Calculated properties

crystal & case & functional & remark & passivation reaction energy (exothermic negative), exchanging atoms with H$_{2}$ and F$_{2}$ gas molecules, Fermi level at mid-gap of germanium [eV] & passivation reaction energy (negative if exothermic) from HF (Fermi level at mid-gap of Ge) [eV] \\
\hline
O vacancy with added H and F near the interface of GeO2 on Ge(001) & 0.4 Å from interface 1 on the amorphous GeO$_{2}$ side & HISS & one site in one model; not checked against measurements & -4.17 & -1.13 \\